r2SCAN ΔSCF predicts that an O atom (neighbours Ga at 1.84 Å (which has 4 O), Ga at 1.91 Å (5 O), Zn at 2.09 Å (4 O), In at 2.65 Å (6 O); 2.54 Å from the defect) at interstitial H (charge -1; as H on metal; nearest metals Zn at 1.8 Å, Zn at 2.0 Å, Ga at 2.0 Å, Ga at 2.8 Å and Zn at 3.1 Å) in amorphous InGaZnO4 (cooled at 3 K/ps) (remark: not checked against measurements; a learned potential made the glass; usually not the lowest form at this charge; without the cell's charged background, about 0.2 eV higher per unit of positive charge) has an EB(O 1s) − ⟨EB(O 1s, defect-free film)⟩ of -0.51 eV.

rev-vdW-DF2 predicts that Rh_6/α-cristobalite SiO2(101), F coverage 4.9 per nm² (lowest form found, unreacted with the surface) (remark: the same calculation in r2SCAN+rVV10 missed its lab check; rests on an intact structure that is metastable against reacting with the surface) has an energy to split into supported clusters of 4 and 2 atoms of 4.55 eV and an energy to split into supported clusters of 3 and 3 atoms of 5.32 eV.